Computed values

hybrid DFT (HSE06) run on Mg5Zn3O8 [Pm], neutral O vacancy (site 4 of 8), 32-atom cell finished: calculated widest band gap in the vicinity of the Fermi level = 2.653 eV, calculated E_LUMO − E_HOMO = 2.653 eV
DFT (r2SCAN) run on Al1 Fe5 V4(110) surface [P4/mmm], 8.0 Å thick layer (remark: doubtful) finished: average nearest-neighbor distance = 2.459 Å, distance between the top and bottom atomic planes of the slab = 6.673 Å, shortest interatomic distance = 2.414 Å
DFT (r2SCAN) run on Hf4 Ni1 Sn1 [P4/mcc], substitutional bismuth impurity at the tin site, substituted fraction x = 1/4 finished: cell parameter a = 6.634 Å, c-axis length = 5.535 Å, average distance from the impurity site to the 10 nearest atoms = 2.987 Å, relative variation of the volume per atom = 0.848 %
DFT (PBEsol) run on Au1 Cu1 O2 [P6_3/mmc] finished: electronic DOS in a window of about ±0.4 eV centered on the Fermi energy = 0.723 states/eV per atom, DOS spin polarization near E_F = 2.59 %, highest spin moment of any atom = 0.466 μ_B
DFT (r2SCAN) run on Ag2 Au3 In2 [P-1] finished: cell parameter a = 4.215 Å, lattice parameter b = 5.097 Å, c-axis length = 6.749 Å, density = 13.15 g/cm^3, average nearest-neighbor distance = 2.902 Å, shortest interatomic distance = 2.887 Å
hybrid DFT (HSE06) run on Ge1 Hg1 Te4 Tl2(100) surface [I-42m], 8.3 Å thick layer finished: E_vac − E_CBM = 4.0 eV
DFT (PBEsol) run on Hg2 Mg1 Te3 [P3m1] finished: calculated E_LUMO − E_HOMO = 0.000 eV
r²SCAN+D3(BJ) run on Ga3 Mg2 Ru1 [R-3m], substitutional aluminum impurity at the gallium site, substituted fraction x = 1/12 finished: electronic DOS in a window of about ±0.4 eV centered on the Fermi energy = 0.369 states/eV per atom